crystal	symmetry	system	theory	result
BaLaNO	No. 160	biaxially strained by +1.5% in the (10-10) plane	hybrid DFT (HSE06)	computed E_g (direct) 2.127 eV; strain energy per atom 3.130 meV/atom; average in-plane stress (σ_xx + σ_yy)/2 (tensile > 0) 1.782 GPa
CuGe2As3	No. 9	-	DFT (r2SCAN)	lattice parameter along the a axis 6.845 Å; unit cell dimension b 11.89 Å; cell parameter along the c axis 6.861 Å; ρ_calc 5.463 g/cm^3; ⟨d_NN⟩ 2.372 Å; conventional-cell β 109.2 deg
Zr2VAl3	No. 166	+1.2% [0001] uniaxial strain	DFT (PBEsol)	DOS near E_F (about ±0.2 eV) 0.999 states/eV per atom; electron spin polarization in an energy window around E_F -3.07 %; largest local magnetic moment (spin contribution) 0.264 Bohr magnetons; strain energy per atom 1.468 meV/atom; axial stress under uniaxial loading (tensile positive) 2.396 GPa
WV2	Fd-3m	on the lattice of TaV2	DFT (PBEsol)	DOS near E_F (about ±0.2 eV) 0.557 states/eV per atom
SnTaSbO6	No. 5	-	DFT (r2SCAN)	mean high-frequency relative permittivity 5.164; static refractive index n(0) averaged over directions 2.272
ordered Ba0.5Sr0.5Cl2	No. 123	1/1 superlattice	TASK	m_e* 0.82 m₀
Ag2ZnCl4	I-42m	-	DFT (PBEsol)	m_h* (harmonic average over directions) 1.191 m₀; arithmetic mean of the Voigt and Reuss shear moduli 3.25 GPa; Hill-averaged Young's modulus 8.99 GPa; elastic stiffness c11 14.60 GPa; elastic stiffness c12 10.25 GPa
Ba2ZnGe	No. 38	same cell size and shape as Ba2SnGe	DFT (r2SCAN)	DOS near E_F (about ±0.2 eV) 0.749 states/eV per atom; avg. Fermi velocity v_F 1.947 10⁵ m/s